B3LYP-D4/C-PCM gives the transition state in the aqueous oxidation of the Ge-H bond of Ge(GeH3)3-H (a cluster model of germanium) by peracetic acid (3 further explicit waters, etchant at 1 mol/L, one-step oxidation; at this point: Ge-O forms, H-O forms, Ge-H breaks and O-O breaks) a Ge-H distance (bond to the leaving group) of 1.632 Å, a magnitude of the imaginary frequency of 784 cm-1, a Ge-O distance (forming bond) of 3.000 Å and an angle between the forming bond and the bond to the leaving group of 11 degrees.
PBE0-D3(BJ) gives the gas-phase reaction Al(dmap)3 → Al(dmap)2 + dmap (dmap: 1-dimethylamino-2-propoxo) a Al-O distance to the leaving ligand in the reactant of 1.735 Å, a Al-N distance to the leaving ligand in the reactant of 4.043 Å, a total Wiberg-Mayer bond order to the leaving ligand of 0.65, a relaxed force constant of the bond that breaks of 296 N/m, a Bader charge on the leaving ligand in the reactant of -0.85 e and an electronic dissociation energy to unrelaxed fragments of 525 kJ/mol.
RPBE on rescaled rev-vdW-DF2 geometries gives N in-diffusion at Ir(211) (stepped surface) (1.4 N nm⁻², initial state: lowest-energy site ≤ 2.15 Å deep, final state: lowest-energy site 2.15–4.3 Å deep) an overall barrier (without zero-point energy) of 2.69 eV.
HSE gives H_i in amorphous InGaZnO$_{4}$ with a low mass density of 5.24 g/cm³ (Δμ = 0 relative to ½H$_{2}$, E$_{F}$ = CBM, sample 2 with 168 atoms) (remark: a learned potential made the glass; not checked against measurements) a formation energy at the most stable site (charge +1) of -0.75 eV and a formation energy at the most stable site (charge -1, counting only the hydride at -1) of 0.68 eV.
harmonic transition-state theory on RPBE//rev-vdW-DF2 gives the surface step CH$_{3}$C(CH$_{3}$)N* + O* → CH$_{3}$C(CH$_{2}$)N* + OH* on the (321) face of molybdenum a log10 of the forward rate constant in s⁻¹ (200 °C, per site at unit coverages) of -0.6, a log10 of the forward rate constant in s⁻¹ (300 °C, per site at unit coverages) of 1.7, a log10 of the forward rate constant in s⁻¹ (400 °C, per site at unit coverages) of 3.3 and a log10 of the backward rate constant in s⁻¹ (300 °C, per site at unit coverages) of 2.9.
r²SCAN-D4//ωB97X-D3(BJ) gives the gas-phase dissociative ionization e⁻ + TaO(NH2)2 → TaO(NH2)⁺ + NH2 + 2 e⁻ (remark: not checked against measurements) a thermochemical threshold energy at 0 K of 11.70 eV.
r²SCAN gives dissolved Ru in TiC [Fm-3m] (rich limits set by the pure elements or spontaneous vacancies, ignoring other compounds) (remark: this method missed its lab check; this route is in doubt) an equilibrium activation energy of diffusion by Ti vacancies, from its most stable site (Ti-rich) of 9.62 eV and an equilibrium activation energy of diffusion by Ti vacancies, from its most stable site (C-rich) of 8.82 eV.
LAK gives B2 AlSc (remark: not checked against measurements) a ballistic conductance per area (across the (001) plane) of 0.370 ×10¹⁵ S/m², a ballistic conductance per area (across the (110) plane) of 0.376 ×10¹⁵ S/m², a ballistic conductance per area (across the (111) plane) of 0.370 ×10¹⁵ S/m² and a ballistic conductance per area (mean over all planes) of 0.373 ×10¹⁵ S/m².
GGA-PBEsol predicts that the band of the bend of OH bonded to Hf (mixed with the torsion of OH bonded to Si; one mode per cell) at the reacting site after the step O-HfCl3* + H2O → O-HfCl2(OH)* + HCl (earlier: HfCl4 binds at O-H and loses Cl as HCl) on low-cristobalite SiO$_{2}$(101) (single-silanol coverage: 4.9 nm⁻²) (1.6 nm² per periodic cell) (remark: not checked against measurements; the product may have lower forms) has an infrared intensity (per cell, field normal to the surface) of 20 km/mol.
r²SCAN+rVV10 gives gadolinium-doped Hf$_{0.5}$Zr$_{0.5}$O$_{2}$ in the polar Pca2_1 phase, Gd on 6.25% of cation sites with compensating V_O on 1.56% of O sites (on a (001) polar-phase template at +3% epitaxial strain, in its own energetically favored orientation, one Hf$_{15}$Zr$_{15}$Gd$_{2}$O$_{63}$ quasirandom configuration) an effective coordination number of Gd of 6.3, a mean bond length of Gd of 2.313 Å, an effective coordination number of Hf of 6.5, a mean bond length of Hf of 2.139 Å, an effective coordination number of Zr of 6.3 and a mean bond length of Zr of 2.147 Å.
HISS gives H interstitial in 1:2:1 (In:Ga:Zn) amorphous In-Ga-Zn oxide (remark: a learned potential made the glass; leaves out levels buried in the valence band) a standard deviation over sites of the filled Kohn-Sham level of H (charge -1) of 0.19 eV.
rev-vdW-DF2//r²SCAN+rVV10 predicts that InCl$_{3}$/a-HfO$_{2}$ with 6.7 surface OH groups per nm² (non-dissociative adsorption, θ = 0.84 nm⁻²) (remark: not checked against measurements; one small patch, and a learned potential made the glass; counts from the monomer, though the vapour can be largely dimers) has an adsorption energy (negative if bound) of -1.95 eV.
HSE06 on r²SCAN geometries predicts that an O atom (bonded to 1 In and 2 Ga; 3.64 Å from the defect) at interstitial H (charge +1; as a hydroxyl; nearest metals In at 2.7 Å, In at 2.7 Å, In at 2.7 Å, Ga at 3.0 Å and In at 3.3 Å) in amorphous In-Ga mixed oxide with a molar In-to-Ga ratio of 1:1 (remark: such values missed their lab check; a learned potential made the glass) has a quadrupole coupling C_Q of ¹⁷O of 5.69 MHz.
ωB97M-V/SMD//B3LYP-D4 predicts that acetic acid-induced Ta–O scission in TaO(OH)$_{2}$-OTaO(OH)$_{2}$ (a cluster mimicking Ta$_{2}$O$_{5}$) in aqueous medium (extra explicit waters: 3, etchant: 1 M, path: new group binds to the metal first) (remark: this method missed its lab check; the change with temperature is unreliable; the metal has fewer neighbors than in many solids, so may react far more easily than its film; the metal may hold too few waters; ωB97M-V's barriers on metals are below measured ones; forms with a further bridge, which can be much lower, were left out) has a Gibbs energy barrier at 80 °C (largest rise from the reactants or any minimum reached first) of 78.0 kJ/mol and a log10 of the Eyring rate per bond in s⁻¹ (80 °C, 1 mol/L of etchant) of 1.3.
r²SCAN ΔSCF on HSE06 geometries predicts that an O atom (bonded to 2 Ga at 1.82 to 1.90 Å and 1 Zn at 1.97 Å; 7.0 Å into the amorphous InGaZnO4 from the interface) in a stack of a-SiO$_{2}$ on a-InGaZnO$_{4}$ (model 2) (remark: atoms' shifts narrowly missed their lab check; one small model of the interface) has a core-level O 1s binding-energy shift (relative to the mean line inside the amorphous InGaZnO4) of -0.26 eV.
r²SCAN+rVV10 predicts that H$_{2}$O on amorphous Al$_{2}$O$_{3}$ (7.2 F per nm²) (non-dissociative adsorption, θ = 0.90 nm⁻²) (remark: not checked against measurements; one small patch, and a learned potential made the glass; the surface is metastable, as it has a lower form; a bond of the surface opens) has an adsorption energy (negative if bound) of -1.39 eV.
PBE0-D3(BJ)/SMD//B3LYP-D4 gives the aqueous cleavage of the Si-Si bond of Si(SiH3)(OH)2-SiH3 (a cluster model of silicon) by water (helped by HF) (3 further explicit waters, etchant at 1 mol/L, an alternative to the lowest path found, associative path) (remark: this method missed its lab check) a Gibbs energy barrier at 25 °C (largest rise from the reactants or any minimum reached first) of 98.4 kJ/mol.
r²SCAN gives an O atom (bonded to 4 Zn; 3.39 Å from the defect) at an O vacancy (charge +2; the missing O was bonded to 1 In and 3 Zn; nearest metals Zn at 1.9 Å, In at 2.6 Å, Zn at 2.7 Å, Zn at 2.7 Å and Zn at 3.1 Å) in amorphous In-Zn mixed oxide with a molar In-to-Zn ratio of 1:3 (remark: such values missed their lab check; a learned potential made the glass) a quadrupole coupling C_Q of ¹⁷O of -2.38 MHz and a field-gradient asymmetry η of 0.56.
HSE06 + transition-state theory with a kT/h prefactor predicts that three-coordinated Si defect (2 × Si, 1 × O neighbors) near the interface of Si(001) with SiO$_{2}$ (1.2 Å into the Si from interface 1, total charge 0, reaction: Si-H → H in one of that atom's back bonds) (remark: one path at one site in one model; this method missed its lab check) has a log10 of the zero-point-corrected forward rate per second (at 125 °C) of -12.8 and a log10 of the zero-point-corrected forward rate per second (at 400 °C) of -2.1.
LAK + Boltzmann transport with a constant mean free path gives ZnMgY [P-62m, No. 189] (at the r2SCAN equilibrium geometry) (remark: the same calculation in r2SCAN missed its lab check; so anisotropic that a polycrystal's value can lie far from the mean) an ordinary weak-field Hall coefficient at 295 K (negative if electron-like) (field along a) of 1.02 ×10⁻¹⁰ m³/C, an ordinary weak-field Hall coefficient at 295 K (negative if electron-like) (field along c) of 7.83 ×10⁻¹⁰ m³/C and an ordinary weak-field Hall coefficient at 295 K (negative if electron-like) (averaged over directions) of 3.29 ×10⁻¹⁰ m³/C.
HSE06 on r²SCAN geometries gives the 90° Shockley partial dislocation in BP [F-43m, No. 216] (Burgers vector 1/6⟨112⟩, line along ⟨110⟩, glide plane (111), core structure: glide set, with the single-period reconstruction, dipole array with cores 16 Å apart) (remark: the same calculation in r2SCAN missed its lab check; the cell has little or no gap, so it may not be converged; an electronic state is unsure) a core energy above that of the lowest structure in r2SCAN (mean of the B and P cores) of 0.127 eV/Å.
rev-vdW-DF2//r²SCAN+rVV10 gives the etch step NF3(g) → F (on 1 In) + NF2 (on 1 P) (NF3 breaking its N-F bond) on clean InP(110) (1.47 nm² slab cell) (remark: not checked against measurements) an activation barrier (from the adsorbed state) of 0.05 eV, a transition-state energy (relative to the separated reactants) of -0.11 eV, a reverse barrier of 1.94 eV and an overall barrier (largest rise from any state to a later one) of 0.05 eV.
PBE0-D3(BJ) predicts that the gas-phase reaction PCl3 + HF → PFCl2 + HCl (remark: not checked against measurements; the barrier from the reactants' complex may be much higher) has an activation enthalpy at 298 K (one step, from separated reactants) of 135.7 kJ/mol and an activation entropy at 298 K and 1 bar (one step, from separated reactants) of -126 J/(mol K).
RPBE predicts that Sn3 cluster on Co(0001) (no chemical reaction with the support) (remark: the same calculation in r2SCAN+rVV10 missed its lab check) has an energy of the heaped or upright form less the flat-lying form of 1.46 eV.
r²SCAN gives 4H-SiC (P63mc) with In on 2.78% of the C sites (1.3×10²¹ cm⁻³) (periodic array of neutral dopants, site beside 4 Si (hexagonal), at the undoped r2SCAN lattice, site symmetry 3m, no spin-orbit coupling) (remark: not checked against measurements; another form is close in energy, and other methods may prefer it) a shift on doping of the lowest level into which the valence band edge splits (majority spin) of -0.184 eV, a spectral weight of the lowest level into which the valence band edge splits (majority spin) of 80 %, a shift on doping of the second-lowest level into which the valence band edge splits (majority spin) of 1.878 eV and a spectral weight of the second-lowest level into which the valence band edge splits (majority spin) of 11 %.
r²SCAN+rVV10 on rescaled r²SCAN geometries predicts that nitrogen trapped by the titanium vacancy in TiSi$_{2}$ [Fddd, No. 70] (relative to the defect-free crystal, N adjacent to 2 Si, NH$_{3}$ as N source and H$_{2}$ as by-product, pure Ti as reservoir for the removed Ti) (remark: not checked against measurements) has a solution energy (without zero-point energy) of 5.03 eV and a solution energy (with zero-point energy from r2SCAN) of 4.61 eV.
r²SCAN+rVV10 gives polar orthorhombic (Pca21) HfO2 with In on 12.5% of the cation sites and compensating vacancies on 3.12% of the O sites (stress-free, one quasi-random Hf28In4O62 cell, uniform polarization reversal with oxygen crossing the cation planes, through Pbcm) a mean travel of the anions relative to the cations of 0.735 Å and an effective charge of an anion over its travel of -2.03 e.
HSE06 on r²SCAN geometries (VASP) predicts that interstitial Ag at the extrinsic stacking fault on (111) in Si [Fd-3m] (charge +1, relative to its lowest site in the bulk) (remark: not checked against measurements) has a site energy (0.4 Å from the fault's middle, beside 4 Si) of -0.032 eV and a site energy (3.1 Å from the fault's middle, beside 6 Si) of -0.248 eV.
ωB97M-V without VV10//ωB97X-D3(BJ) gives gaseous PbH (name: lead monohydride) a dipole moment of 1.06 D.
rev-vdW-DF2 predicts that CO adsorbed on Al/Ir-terminated IrAl(110) (slab cell with a surface area of 1.02 nm²) (remark: not checked against measurements) has a mean adsorption energy per adsorbate (negative if bound) (1.0 per nm²) of -2.19 eV, a mean adsorption energy per adsorbate (negative if bound) (3.9 per nm²) of -2.11 eV, a mean adsorption energy per adsorbate (negative if bound) (5.9 per nm²) of -2.03 eV, a mean adsorption energy per adsorbate (negative if bound) (7.8 per nm²) of -1.87 eV, a mean adsorption energy per adsorbate (negative if bound) (9.8 per nm²) of -1.56 eV and a mean adsorption energy per adsorbate (negative if bound) (11.7 per nm²) of -1.35 eV.
GGA-PBEsol gives diffusion of the Ni self-interstitial along the Σ11 (113)[1-10] symmetric tilt grain boundary in fluorite NiSi2 (remark: not checked against measurements; the defect's lowest form includes an antisite, and might come apart; a path might leave an antisite behind) a migration barrier (along [33-2]) of 1.59 eV, a migration barrier in the easiest direction minus the bulk's of -1.00 eV and a migration barrier in the easiest direction minus the bulk's, plus the segregation energy of -2.48 eV.
r²SCAN-D4//ωB97X-D3(BJ) predicts that the gas-phase dissociative electron attachment e⁻ + BCl2(dmae) → BCl2 + dmae⁻ (dmae: 2-dimethylaminoethoxo) (remark: not checked against measurements) has a thermochemical threshold energy at 0 K of 4.24 eV.